formula & symmetry & theory & density of states at the Fermi level [per eV per atom] \\
\hline
V₃MoRu₂ & Cmmm & r2SCAN & 0.78 \\